Computed values

Ag<sub>4</sub>CuIn (P3m1) by GGA-PBEsol => bulk modulus 106 GPa
LaRu<sub>2</sub>GeP (100) (I4mm), 8.3 Å film by r²SCAN+SOC => workfunction 4.03 eV
La<sub>2</sub>RhPtP<sub>2</sub> (11-20) (P-6m2), 8.3 Å film by GAM (remark: doubtful: it includes the strain energy of another functional's geometry) => surface energy per unit area 1.00 J m⁻²
In3Ga3P2Sb4 (Cm), neutral P vacancy (site 1 of 2), 36-atom cell, from the pure elements by GGA-PBEsol => energy of formation 1.15 eV
Mo5Si3 (C2/c), Au substituting for Mo (6-fold site), 1 in 20 by HSE => DOS within ~0.4 eV of E<sub>F</sub> 0.470 states/eV per atom
Mn2FePdNi8 (Amm2), neutral Fe-on-Ni antisite (site 5 of 5), 24-atom cell, from the pure elements by GGA-PBEsol => energy of formation 0.43 eV
InAlTe2 (R3m), (11-20) surface, 10.1 Å film by DFT-LDA (remark: doubtful: it includes the strain energy of another functional's geometry) => surface energy per unit area 0.34 J m⁻²
TaW<sub>2</sub>Mo (F-43m) by EAM (force field) => volume 16.3 Å^3/atom
Ag4Au5Cu (P2/m) by HSE => volume 17.0 Å^3/atom
ordered Ta<sub>0.5</sub>Nb<sub>2.5</sub>Cd<sub>2</sub> (Cmmm) by r²SCAN => DOS within ~0.4 eV of E<sub>F</sub> 0.597 states/eV per atom, mixing energy relative to Ta<sub>3</sub>Cd<sub>2</sub> and Nb<sub>3</sub>Cd<sub>2</sub> in the I4/mmm structure -2.377 meV per atom
Fe3ZnC (Pm-3m), neutral Zn vacancy, 35-atom cell by OFR2 => DOS within ~0.4 eV of E<sub>F</sub> 0.940 states/eV per atom, spin polarisation near the Fermi level -38.40 %, largest local magnetic moment (spin contribution) 1.833 Bohr magnetons
Zr8Zn7Cu (Fd-3m), far pair by vdW-DF => DOS within ~0.4 eV of E<sub>F</sub> 0.678 states/eV per atom